{"formula": "amorphous Ga-Zn oxide (Ga:Zn = 1:2)", "case": "O atom (bonded to 2 Ga and 1 Zn; 2.67 Å from the defect) at an O vacancy with one H 3.8 Å away (charge -1; as H on metal; the missing O was bonded to 2 Ga and 1 Zn; the metals nearest to the vacant site are Zn at 1.7 Å, Ga at 1.8 Å, Zn at 2.1 Å, Zn at 2.4 Å and Zn at 2.8 Å)", "xc": "DFT (r2SCAN)", "remark": "not checked against measurements; a learned potential made the glass; metals trap two of the electrons, and in HSE06 such forms are almost never as stable as charge +1; without the cell's charged background, about 0.2 eV higher per unit of positive charge; with the core hole its sign may differ", "initial-state O 1s core-level binding energy shift relative to the O average in the defect-free film [eV]": -0.02, "initial-state chemical shift of the O 1s XPS binding energy from the same atom's defect-free value [eV]": -0.30}
{"formula": "amorphous form of Ga2O3", "case": "O atom (bonded to 3 Ga; 3.68 Å from the defect) at an O vacancy (charge +2; the missing O was bonded to 3 Ga; nearest metals Ga at 1.4 Å, Ga at 2.0 Å, Ga at 2.3 Å, Ga at 2.7 Å and Ga at 3.3 Å)", "xc": "DFT (r2SCAN)", "remark": "not checked against measurements; a learned potential made the glass; without the cell's charged background, about 0.2 eV higher per unit of positive charge; with the core hole its sign may differ", "initial-state O 1s core-level binding energy shift relative to the O average in the defect-free film [eV]": -0.48, "initial-state chemical shift of the O 1s XPS binding energy from the same atom's defect-free value [eV]": 0.09}